r2SCAN gives La2Al (space group P-62m) a La 5d projected DOS at the Fermi level (states/eV per La atom) of 0.78, a La 4f projected DOS at the Fermi level (states/eV per La atom) of 0.074 and an Al 3p projected DOS at the Fermi level (states/eV per Al atom) of 0.29.
r2SCAN gives TaFeZn (space group R-3m) a Ta 5d projected DOS at the Fermi level (states/eV per Ta atom) of 0.76, a Fe 3d projected DOS at the Fermi level (states/eV per Fe atom) of 0.43 and a Zn 3d projected DOS at the Fermi level (states/eV per Zn atom) of 0.015.
r2SCAN predicts that BaRhZn (space group P-6m2) has a Ba 5d projected DOS at the Fermi level (states/eV per Ba atom) of 0.29, a Rh 4d projected DOS at the Fermi level (states/eV per Rh atom) of 0.38 and a Zn 3d projected DOS at the Fermi level (states/eV per Zn atom) of 0.017.
r2SCAN gives Ba$_{6}$Ga$_{5}$N (space group R-3c) a Ba 5d projected DOS at the Fermi level (states/eV per Ba atom) of 0.64, a Ga 4s projected DOS at the Fermi level (states/eV per Ga atom) of 0.014, a Ga 4p projected DOS at the Fermi level (states/eV per Ga atom) of 0.42 and a N 2p projected DOS at the Fermi level (states/eV per N atom) of 0.092.
r2SCAN gives MoCo$_{2}$Pt (space group I-4m2) a Mo 4d projected DOS at the Fermi level (states/eV per Mo atom) of 0.77, a Co 3d projected DOS at the Fermi level (states/eV per Co atom) of 0.44 and a Pt 5d projected DOS at the Fermi level (states/eV per Pt atom) of 0.23.
r2SCAN predicts that La2MgPt2Al3 (space group Cm) has a La 5d projected DOS at the Fermi level (states/eV per La atom) of 1.34, a La 4f projected DOS at the Fermi level (states/eV per La atom) of 0.092, a Pt 5d projected DOS at the Fermi level (states/eV per Pt atom) of 0.21 and an Al 3p projected DOS at the Fermi level (states/eV per Al atom) of 0.64.
r2SCAN predicts that Y2ScMg8 (space group C2/m) has an Y 4d projected DOS at the Fermi level (states/eV per Y atom) of 1.26 and a Sc 3d projected DOS at the Fermi level (states/eV per Sc atom) of 1.29.
r2SCAN gives Hf2Ti4N3S3 (space group C2/c) a Hf 5d projected DOS at the Fermi level (states/eV per Hf atom) of 0.37, a Ti 3d projected DOS at the Fermi level (states/eV per Ti atom) of 0.92, a N 2p projected DOS at the Fermi level (states/eV per N atom) of 0.060 and a S 3p projected DOS at the Fermi level (states/eV per S atom) of 0.088.